GGA-PBEsol run on monoclinic Gd₆AsO₈ (Cm), two dopants in close proximity finished: closest separation of the As atom pair = 2.418 Å
r²SCAN run on triclinic Nb₅AsTe₂ (P1), intermediate pair finished: closest separation of the As atom pair = 3.378 Å